Calculated properties

formula	space group	case	theory	remark	result
CdZnIn4O8	I-4m2	nitrogen incorporated on the oxygen sublattice (NO) (next to 3 In and 1 Zn), 1/16 substitution	DFT-r2SCAN	-	net spin moment of the cell 0.999 μB
TaWSSe3	P3m1	neutral oxygen interstitial (O_i), 24-atom supercell, referenced to the pure elements	DFT-PBE	doubtful: it includes the strain energy of another functional's geometry	defect formation energy -0.98 eV
rhombohedral perovskite BiAlO3	-	(11-20) surface plane, 5.4 Å thick	DFT-PBEsol	-	electron affinity 2.62 eV
1T-HfS2	P-3m1	sheet, 1 layer	HSE06@PBE	-	electron affinity 4.75 eV
NaBaBi	P-62m	(10-10) surface, 14.8 Å film	DFT-PBEsol	-	surface energy 0.56 J/m²
GeZrO4	Cmmm	(100) surface plane, 6.6 Å thick	HSE06@PBE	-	ionization potential 9.19 eV
orthorhombic BaCl2	-	(010) surface plane, 7.0 Å thick	rSCAN	-	electron affinity 1.56 eV
hexagonal close-packed Ru	-	(0001) surface plane, 8.6 Å thick	DFT-PBE	-	surface energy 2.70 J/m²
GaAl3O6	R3	neutral Al vacancy (site 1 of 3), 40-atom cell	DFT-PBEsol	-	net spin moment of the cell 2.999 μB; largest spin moment on one atom 0.336 μB
In2AlAs2Sb	P3m1	(11-20) surface plane, 6.5 Å thick	DFT-HSE06	-	theoretical band gap 0.82 eV
ordered Ta0.5Nb0.5P	Imm2	(010) surface plane, 10.0 Å thick	DFT (LDA)	-	work function 4.69 eV
Au2O3	Fdd2	(010) surface plane, 12.8 Å thick	DFT-r2SCAN	-	ionization potential 6.71 eV